Simulation summary

Compound & Space group & Case & Theory & Remark & Result \\
\hline
cubic diamond (C) & - & Mg-vacancy complex, charge -3, spin 1/2, about Ci symmetry, nucleus: C with 4 C at 1.53 to 1.55 Å, 2.42 Å from the atom with the most spin, mean of 4 alike & HSE06 & - & ¹³C hyperfine A-tensor eigenvalue closest to zero 7.10 MHz; A(¹³C) principal value (second largest in magnitude) 7.19 MHz; A(¹³C) principal value (largest in magnitude) 12.2 MHz; core-polarization correction to the ¹³C Fermi-contact hyperfine coupling -1.58 MHz \\
hafnium zirconium oxide HfZrO$_{4}$ & Pc, #7 & La-for-Hf substitution neighboring an Al-for-Zr substitution, polar orthorhombic phase, Hf and Zr in alternate (001) planes, charge -1, spin 1/2, about C1 symmetry, nucleus: Zr with 7 O at 2.02 to 2.36 Å, 3.66 Å from the atom with the most spin & PBEsol on HSE06 geometries & this charge is never the stable one; the isotropic part is numerically unsure by about 3 MHz; the isotropic part lacks core polarization & ⁹¹Zr isotropic hyperfine coupling constant 2.72 MHz \\
4H-SiC & P63mc & Si on C's site next to vanadium (V, which isn't a vacancy) on Si's site, in its lowest form at each charge & r2SCAN & not checked against measurements & (1+/0) charge transition level above the VBM 1.21 eV; d(E$_{T}$ − E$_{V}$)/dp, +1/0 level 10 meV/GPa; ∂(E$_{CBM}$ − ε(+1/0))/∂P -7 meV/GPa \\
HfO2 & Pca21 & N on O's site, on the O site with 4 Hf neighbours at a mean 2.18 Å, net spin 0 μB at charge +7 and 1 μB at charge +6 & r2SCAN & it has rearranged away from the named sites; one charge is never the lowest (negative U); an unsure charge correction; one vibration describes it poorly; a lower structure may be missing; such barriers missed their lab check, and real ones can be far lower & hole capture barrier E$_{b}$ (classical, CCD, initial charge state q = +6) 0.67 eV \\
aqueous cleavage of the Ge-O bond of Ge(GeH3)3-OGeH3 (a cluster model of germanium's native oxide) by H2O2 (keeping its O-O bond) & - & 3 extra explicit H2O, [etchant] = 1 M, direct route, no adduct & ωB97M-V/SMD//B3LYP-D4 & this method missed its lab check; the change with temperature is unreliable; rough, as its top isn't a saddle & overall free-energy barrier ΔG‡ (80 °C, largest climb from the reactants or any earlier minimum) 118.4 kJ mol⁻¹; log10 of the per-bond transition state theory rate in s⁻¹ at 80 °C in 1 M etchant -4.6 \\
the reaction CHCCCHCHO* → CHCCCHCO* + H* on Ir(100) & - & - & optB88-vdW//rev-vdW-DF2 & not checked against measurements & ΔE$_{rxn}$ (species adsorbed separately) -0.27 eV \\
non-crystalline In–Ga–Zn oxide with [In]:[Ga]:[Zn] = 1:3:6 & - & Zn atom (bonded to 5 O; 2.70 Å from the defect) at interstitial H (charge -1; as a hydroxyl; nearest metals Zn at 2.6 Å, Zn at 2.6 Å, Zn at 2.6 Å, Ga at 2.7 Å and Zn at 2.7 Å) & HSE06 on r2SCAN geometries & such values missed their lab check; a learned potential made the glass; metals trap two of the electrons, and in HSE06 such forms are almost never as stable as charge +1; includes a lasting rearrangement of the glass & electric quadrupole interaction constant C_Q(⁶⁷Zn) -14.4 MHz \\
amorphous In-Ga oxide (In:Ga = 1:2) & - & O atom (bonded to 1 In and 3 Ga at 1.88 to 2.30 Å), defect-free, quenched sample 4 & LAK on r2SCAN geometries & such values missed their lab check; a learned potential made the glass & ¹⁷O QCC (C_Q) 2.77 MHz \\
amorphous In-Ga-Zn oxide (In:Ga:Zn = 10:1:1) & - & O atom (bonded to 4 In; 3.87 Å from the defect) at an O vacancy holding one H (charge -1; as H on metal; the missing O was bonded to 4 In; nearest metals In at 2.0 Å, In at 2.5 Å, In at 2.5 Å, Ga at 2.7 Å and In at 3.2 Å) & HSE06 on r2SCAN geometries & such values missed their lab check; a learned potential made the glass; it may ionize in a larger cell; metals trap two of the electrons, and in HSE06 such forms are almost never as stable as charge +1; includes a lasting rearrangement of the glass & ¹⁷O QCC (C_Q) -4.07 MHz \\
a-Ga-Zn-O (cation ratio Ga:Zn = 2:1) & - & O atom (bonded to 3 Ga and 1 Zn at 1.88 to 2.28 Å), quenched, defect-free, sample ID 5 & r2SCAN with semicore states & such values missed their lab check; a learned potential made the glass & ¹⁷O QCC (C_Q) -3.45 MHz \\
C substituting for Si at the coincidence interface of tetragonal MoSi2(110) with bcc Ta(110) & - & one solute atom per 1.06 nm², matched at 3:7 surface cells, rotated by 24.7°, Ta strained by 1.4% and -3.1% & r2SCAN & not checked against measurements; an idealized interface, with no sites tried inside the Ta; the solute relaxes over 1 Å off that site & energy change on moving the solute from a substitutional site in bulk MoSi$_{2}$ to the most stable segregation site -2.00 eV \\
Si(111) covered by 1 ML H (one per top Si atom) & - & etch step (*Si)2SiI2 + I(g) → (*Si)SiI3 + *Si• (I• breaking the Si-Si back bond; once the site has reacted with 1 HI), 1.15 nm² surface cell & RPBE//r2SCAN+rVV10 & r2SCAN+rVV10 missed its lab check on barriers; a barrierless path may exist; a lower path may exist; its electronic state is in doubt; semilocal DFT tends to lower or remove radicals' barriers; the path was followed in a higher electronic state & intrinsic barrier from the adsorbed state 0.79 eV; reverse activation energy 0.60 eV \\
CH3NCH2 adsorbed on Al-terminated NiAl(100) & - & - & detailed balance with unit sticking on optB88-vdW//rev-vdW-DF2 & the same calculation in rev-vdW-DF2 missed its lab check on binding energies & log10(k$_{des}$/s⁻¹) at 200 °C -10.8; log10(k$_{des}$/s⁻¹) at 300 °C -5.8; log10(k$_{des}$/s⁻¹) at 400 °C -2.3 \\
second intermediate in the aqueous cleavage of the Ge-Si bond of Ge(OH)2-Si on an edge of a ten-atom cage cut from silicon and capped with H, as on a (100) face, with Si elsewhere (a cluster model of SiGe) by HF2⁻ & - & 3 further explicit waters, etchant at 1 mol/L, associative path; at this point: with the bond broken and a new group on the center & ωB97M-V/SMD//B3LYP-D4 & - & partial charge on the central Ge from IAO population analysis 1.37 e; partial charge on the leaving silicon from intrinsic atomic orbital analysis -0.42 e; Ge-F WBO (newly formed bond) 0.60 \\
amorphous Ga-Zn oxide (Ga:Zn = 1:1) & - & Zn atom (neighbours O at 1.91, 1.94, 1.97 and 2.47 Å; nearest metal Ga at 2.80 Å; 2.73 Å from the defect) at an O vacancy (charge +2; the missing O was bonded to 2 Ga and 1 Zn; nearest metals Ga at 2.0 Å, Ga at 2.4 Å, Zn at 2.7 Å, Ga at 3.5 Å and Ga at 3.7 Å) & r2SCAN & not checked against measurements; a learned potential made the glass; without the cell's charged background, about 0.2 eV higher per unit of positive charge; with the core hole its sign may differ & initial-state Zn 1s binding energy relative to the average for zinc in the defect-free film 0.78 eV; initial-state contribution to the Zn 1s binding energy shift, referenced to the same atom with no defect present 0.83 eV \\
near-interface H interstitial at Al$_{2}$SiO$_{5}$ on GaN(0001) & - & 3.9 Å into the GaN from interface 1, the Ga face, (0001), of GaN against Al2SiO5, bonded to 1 N at charge +1, bonded to 3 Ga at charge -1, Fermi level at the VBM of GaN, against H2 molecules & HSE06 & one site in one model; its depth differs with its charge; not checked against measurements & E$_{form}$(q = -1) 4.92 eV \\
zinc-blende AlAs & F-43m, #216 & La–vacancy pair moving on the Al sublattice, path: the lowest for long-range travel, charge -3 & r2SCAN & not checked against measurements & migration barrier at a hydrostatic volumetric strain of -1.5% 2.426 eV; migration barrier at a hydrostatic volumetric strain of +1.5% 2.502 eV; lowest migration barrier over all orientations under -2% biaxial strain in the (001) plane 2.395 eV; lowest migration barrier over all orientations under +2% biaxial strain in the (001) plane 2.432 eV; minimum hopping barrier among orientations at ε = -1% under uniaxial stress σ ∥ [110] 2.441 eV; minimum hopping barrier among orientations at ε = +1% under uniaxial stress σ ∥ [110] 2.462 eV \\
SiHCl$_{3}$ on Si-terminated TaSi$_{2}$(10-12) with a preadsorbed CH$_{3}$ density of 7.9 × 10¹⁴ cm⁻² & - & surface cell area 1.53 nm² & optB88-vdW//rev-vdW-DF2 & the same calculation in rev-vdW-DF2 missed its lab check on clean surfaces; the surface itself rearranges; an adsorbed state may be short-lived; the layer has a lower arrangement that the search missed & adsorption energy penalty vs. the clean surface (positive = weaker binding) 0.02 eV \\
five-coordinate site of ScF$_{3}$(100) & - & reaction Sc* + 3 F* + NH3(g) → Sc vacancy + ScF2(NH2)(g) + HF(g) at a top Sc atom (originally bonded to 5 F), 1.62 nm² surface cell & rev-vdW-DF2//r2SCAN+rVV10 & r2SCAN+rVV10 missed its lab check on which materials etch; includes a rearrangement of the surface; the vacancy's form may be peculiar to r2SCAN+rVV10 & ΔE$_{rxn}$ per atom removed (overall reaction) 6.29 eV \\
an In vacancy near the interface of Al2O3 on cation-terminated In0.5Ga0.5As(001) & - & 3.3 Å into the In0.5Ga0.5As from interface 2, the lower cation-terminated (001) face of In0.5Ga0.5As against Al2O3, at a site bonded to 4 As & HISS & one site in one model; shallow levels aren't counted; the defect moves or rebonds away from this site; includes a wider rearrangement of the stack & preferred charge state in the p-type limit (Fermi level at the In$_{0.5}$Ga$_{0.5}$As VBM) 3 e; equilibrium charge state with E$_{F}$ at the conduction band edge of In$_{0.5}$Ga$_{0.5}$As -1 e \\
pristine (10-10) face of GaN & - & ordered monolayer of the phosphonic acid C11H25O4P (R-PO(OH)2 → RPO3H* + H*, R = 11-hydroxyundecyl, H* on a surface anion), surface density 2.43 molecules per nm², 2 in each cell & BEEF-vdW on rev-vdW-DF2 geometries & this kind of calculation missed its lab check; such changes were mostly too negative; protons moved, so the layer isn't quite the equation's product & surface-dipole contribution to the work function change on coating (vacuum-level step, no band bending) 1.93 eV \\
2H-MoSe$_{2}$ (P63/mmc) with a substitutional Sb_Se density of 3.2×10²⁰ cm⁻³ (1% of the Se sublattice) & - & bulk layered material, ordered neutral dopants, lattice constants fixed at pristine r2SCAN+rVV10 values, SOC neglected & LAK on r2SCAN+rVV10 geometries & not checked against measurements & calculated band gap of the pristine host 1.063 eV \\
β-Si3N4(0001) with 6.0 NH2 and 6.0 NH per nm² & - & C atom (in a molecule with no bond to the surface; bonded to 3 H and N; one of 8 alike) of intact adsorbed Hf(NMe2)4, coverage 0.67 per nm² & r2SCAN ΔSCF on r2SCAN+rVV10 geometries & not checked against measurements & C 1s CLS referenced to C bonded to 3 H and N in free Hf(NMe2)4, average of 8 like atoms -0.62 eV; initial-state component of the C 1s core-level shift (CLS) with respect to C bonded to 3 H and N in the free Hf(NMe2)4 molecule, averaged over the 8 such atoms -0.05 eV; screening (final-state) component of the C 1s XPS shift relative to the 8-atom average for C bonded to 3 H and N in free Hf[N(CH3)2]4 molecules -0.57 eV \\
zinc-blende GaAs & F-43m & interstitial Ir, in its lowest form at each charge & r2SCAN & - & lowest eigenvalue of the elastic dipole tensor in charge state -1, with the Fermi level at the VBM (positive for lattice expansion) 7.1 eV; intermediate principal value of the elastic dipole tensor (positive = expansive) for charge state -1, Fermi level at the VBM 7.5 eV; P$_{max}$(q = -1, E$_{F}$ = E$_{VBM}$), largest eigenvalue of the elastic dipole tensor (positive = expansion) 10.1 eV \\
bare (111)-oriented copper surface & - & C atom (bonded to 3 H and C; 3.5 Å above the adsorbate-free surface's top heavy atom; one of 2 alike) of intact adsorbed dicobalt hexacarbonyl tert-butylacetylene, adsorbed at an areal density of 0.67/nm² & RPBE ΔSCF on r2SCAN+rVV10 geometries & not checked against measurements; partly dissociated, with a bond stretched by over 18% & core-level C 1s binding-energy shift (relative to C bonded to 3 H and C in gaseous CCTBA, after adding the adsorbate-free surface's work function) -1.75 eV \\
bare Ge(100), with buckled dimers (p(2×2)) & - & O atom (bonded to 2 H, and to Ge of the surface) of intact adsorbed H2O, coverage 0.78 per nm² & r2SCAN ΔSCF on r2SCAN+rVV10 geometries & not checked against measurements & ΔBE(O 1s) vs. gas-phase H$_{2}$O (reference O bonded to 2 H) -0.80 eV; initial-state term of ΔE$_{B}$(O 1s) relative to O attached to 2 H in H$_{2}$O gas 2.71 eV; final-state term of ΔBE(O 1s) vs. gas-phase H$_{2}$O (reference O bonded to 2 H) -3.51 eV \\
tantalum aluminum carbide Ta$_{2}$AlC & P6$_{3}$/mmc, #194 & interstitial Os (Os$_{i}$) diffusion & RPBE on r2SCAN geometries & not checked against measurements & in-plane migration barrier, (001) plane 0.56 eV; upper-bound activation energy for migration in three dimensions 6.69 eV; highest saddle-point energy along the Os diffusion path relative to bulk Os 2.25 eV \\
the reaction MoO2(acac)2* → MoO2(acac)* + acac* on Mo(110) precovered with 4.6 H per nm² & - & 1.75 nm² cell, acac: acetylacetonate & r2SCAN+rVV10//rev-vdW-DF2 & the same calculation in rev-vdW-DF2 missed its lab check on clean surfaces' barriers; the barrier may be too high, as the path starts above the reactants' lowest state; only an estimate, as no saddle converged; further bonds break past the saddle & E$_{a}$,app (from the gas-phase reactant) -5.51 eV; TS energy shift, covered minus clean surface, gas-referenced 1.07 eV \\
gallium on the hafnium site near the interface of a-HfO$_{2}$ on a-In$_{3}$GaZn$_{2}$O$_{8}$ & - & within a-HfO$_{2}$, 2.0 Å beyond interface 2, first shell of 7 O & HSE06 & one site in one model; shallow levels aren't counted & lowest-formation-energy charge state with the Fermi level at the valence band edge of amorphous In$_{3}$GaZn$_{2}$O$_{8}$ 1 e; stable charge state at the CBM of amorphous In$_{3}$GaZn$_{2}$O$_{8}$ -1 e \\
alpha-quartz GeO$_{2}$ & P3$_{1}$21, #152 & Ge vacancy neighboring a F-for-O substitution, charge 0, spin 1/2, about C1 symmetry, nucleus: Ge with 4 O at 1.74 to 1.77 Å, 1.77 Å from the atom with the most spin & HSE06 & the isotropic part lacks core polarization & ⁷³Ge hyperfine principal value A$_{1}$ (ordered by increasing magnitude) 24.6 MHz; ⁷³Ge A-tensor principal component (second largest in magnitude) 25.9 MHz; ⁷³Ge principal hyperfine coupling constant (largest in magnitude) 27.0 MHz \\
the aqueous equilibrium [WO3(OH)]⁻ + C9H7NO ⇌ [WO2(C9H6NO)(OH)2]⁻ & - & ligand, in any protonation state: 8-hydroxyquinolinate & PBE0-D3(BJ)/SMD//B3LYP-D4 with no outer waters & not checked against measurements, and ωB97M-V/SMD's mean absolute error on binding constants is 9.3 log units & decimal logarithm of the equilibrium constant K at 25 °C 2.2 \\
Sn–O bond cleavage in Sn(OH)$_{3}$-OSn(OH)$_{3}$ (a cluster model of SnO$_{2}$) by F⁻ in aqueous solution & - & explicit solvation by 6 extra H2O, etchant conc. 1 M, alternate mechanism to the lowest found, via initial addition of the new ligand to the metal & PBE0-D3(BJ)/SMD//B3LYP-D4 & this method missed its lab check; rough, as a constrained structure stands in for a saddle; the metal has fewer neighbors than in many solids, so may react far more easily than its film; the metal may hold too few waters; ωB97M-V's barriers on metals are below measured ones; forms with a further bridge, which can be much lower, were left out & overall free-energy barrier ΔG‡ (25 °C, largest climb from the reactants or any earlier minimum) 50.8 kJ mol⁻¹ \\